Computed values

NSc7 (P6_3/mmc) was studied in r2SCAN (remark: the magnetic order is undecided), where its net magnetization equals 0.4 Bohr magnetons per atom.